Q: What does scalar-relativistic MP2 give for the xenon–thallium neutral-atom pair in isolation (lowest-energy electronic solution found, vs. two non-interacting atoms) (remark: not checked against measurements)?
A: The interaction energy (1.1 Å apart) is 250.1 eV.